{"formula": "ilmenite-type magnesium metastannate(0001) surface", "xc": "DFT-r2SCAN", "ionization potential [eV]": 6.2}
{"formula": "Y₂CF₂(0001) surface", "sg": "P3̄m1, #164", "xc": "DFT-r2SCAN", "ionization potential [eV]": 4.1}
{"formula": "NiPtO₃(001) surface", "sg": "P2₁/c, #14", "xc": "DFT-r2SCAN", "ionization potential [eV]": 6.0}
{"formula": "polonium dioxide (PoO₂)", "sg": "Pa3̄, #205", "case": "(110) facet", "xc": "DFT-r2SCAN", "ionization potential [eV]": 5.0}
{"formula": "KTO (KTaO₃)", "sg": "Pm3̄m, #221", "case": "(100) facet", "xc": "DFT-r2SCAN", "ionization potential [eV]": 4.7}
{"formula": "Ge₃P₄(001) surface", "sg": "I4̄2m, #121", "xc": "DFT-r2SCAN", "ionization potential [eV]": 5.3}
{"formula": "LiLuTaN₃(101̄) surface", "sg": "C2, #5", "xc": "DFT-r2SCAN", "ionization potential [eV]": 4.1}
{"formula": "InGa2SnO6", "sg": "Pnnm", "case": "(101) surface", "xc": "DFT-r2SCAN", "ionization potential [eV]": 5.7}